Q: What does HSE12s+SOC give for the (100) surface of PtAg3 [I4/mmm] (6.1 Å film) (remark: doubtful: it includes the strain energy of another functional's geometry)?
A: The γ_surf is 1.06 J m-2.

Task: estimate the optB88-vdW result for a film, in (110) orientation, of AgCuScY (about 10 Å thick).
Answer: average DOS within approximately ±0.2 eV of the Fermi level 0.967 states/eV per atom

Task: estimate the DFT-PBEsol result for SrYPt2P2 [P-3m1].
Answer: atomic volume 20.0 Å³ per atom

Task: estimate the DFT-PBEsol result for a substitutional Se impurity at the O site in Ba2LaO6Ta [No. 148] (1 in 18).
Answer: substitution energy E_sub 3.45 eV